DFT results

An O atom (bonded to 1 In and 2 Ga; 3.08 Å from the defect) at interstitial H (charge -1; as H on metal; nearest metals Ga at 1.5 Å, Ga at 2.5 Å, Ga at 3.0 Å, Ga at 3.1 Å and Ga at 3.3 Å) in a-InGaO (In:Ga = 1:2) was studied in HSE06 on r2SCAN geometries (remark: such values missed their lab check; a learned potential made the glass; usually not the lowest form at this charge), where its ¹⁷O quadrupole coupling C_Q (eQV_zz/h) equals 5.81 MHz.
Within DFT-r2SCAN, an O atom (bonded to 4 In; 3.03 Å from the defect) at interstitial H (charge -1; as a hydroxyl; nearest metals Zn at 2.5 Å, In at 2.5 Å, Zn at 2.5 Å, In at 2.9 Å and Zn at 3.1 Å) in amorphous In-Zn oxide (In:Zn = 2:1) (remark: such values missed their lab check; a learned potential made the glass; it may ionize in a larger cell; metals trap two of the electrons, and in HSE06 such forms are almost never as stable as charge +1) is found to have a ¹⁷O quadrupole coupling C_Q (eQV_zz/h) of 1.34 MHz and a quadrupolar asymmetry of 0.61.
An O atom (bonded to 2 Ga and 2 Zn; 3.29 Å from the defect) at interstitial H (charge +1; as a hydroxyl; nearest metals Zn at 2.5 Å, Zn at 2.5 Å, Zn at 2.5 Å, Zn at 2.8 Å and Zn at 2.8 Å) in a-GaZnO (Ga:Zn = 1:2) was studied in DFT-r2SCAN (remark: such values missed their lab check; a learned potential made the glass), where its ¹⁷O quadrupole coupling C_Q (eQV_zz/h) equals 2.19 MHz and its quadrupolar asymmetry equals 0.39.
An O atom (bonded to 2 In and 1 Ga; 3.95 Å from the defect) at interstitial H (charge -1; as H on metal; nearest metals Ga at 1.5 Å, In at 2.0 Å, In at 2.8 Å, Ga at 3.1 Å and In at 3.5 Å) in a-InGaO (In:Ga = 1:1) was studied in LAK on r2SCAN geometries (remark: such values missed their lab check; a learned potential made the glass; usually not the lowest form at this charge), where its ¹⁷O quadrupole coupling C_Q (eQV_zz/h) equals -4.31 MHz.
An O atom (bonded to 1 Ga and 3 Zn; 2.91 Å from the defect) at an O vacancy (charge 0; the missing O was bonded to 1 Ga and 3 Zn; nearest metals Zn at 1.6 Å, Ga at 1.6 Å, Zn at 1.8 Å, Ga at 3.0 Å and Zn at 3.0 Å) in a-GaZnO (Ga:Zn = 1:1) was studied in LAK on r2SCAN geometries (remark: such values missed their lab check; a learned potential made the glass), where its ¹⁷O quadrupole coupling C_Q (eQV_zz/h) equals 2.35 MHz.
Within HSE06 on r2SCAN geometries, an O atom (bonded to 1 In and 3 Zn; 2.93 Å from the defect) at an O vacancy (charge 0; the missing O was bonded to 2 In and 2 Zn; nearest metals Zn at 1.7 Å, In at 1.9 Å, In at 2.3 Å, Zn at 2.3 Å and Zn at 2.9 Å) in amorphous In-Zn oxide (In:Zn = 1:5) (remark: such values missed their lab check; a learned potential made the glass; it may ionize in a larger cell) is found to have a ¹⁷O quadrupole coupling C_Q (eQV_zz/h) of -1.92 MHz.
An O atom (bonded to 2 In and 2 Zn; 3.37 Å from the defect) at an O vacancy (charge +2; the missing O was bonded to 2 In and 1 Zn; nearest metals Zn at 2.1 Å, In at 2.4 Å, In at 2.8 Å, Zn at 3.1 Å and Zn at 3.1 Å) in amorphous In-Ga-Zn-O (In:Ga:Zn = 2:1:3) was studied in LAK on r2SCAN geometries (remark: such values missed their lab check; a learned potential made the glass; includes a lasting rearrangement of the glass), where its ¹⁷O quadrupole coupling C_Q (eQV_zz/h) equals -2.63 MHz.
An O atom (bonded to 2 Ga and 2 Zn; to 2 Ga and 1 Zn without the defect; 3.76 Å from the defect) at interstitial H (charge +1; as a hydroxyl; nearest metals Zn at 2.3 Å, Ga at 2.4 Å, Zn at 2.5 Å, Ga at 2.6 Å and Zn at 3.1 Å) in amorphous In-Ga-Zn-O (In:Ga:Zn = 1:1:4) was studied in HSE06 on r2SCAN geometries (remark: such values missed their lab check; a learned potential made the glass; includes a lasting rearrangement of the glass), where its ¹⁷O quadrupole coupling C_Q (eQV_zz/h) equals 4.48 MHz.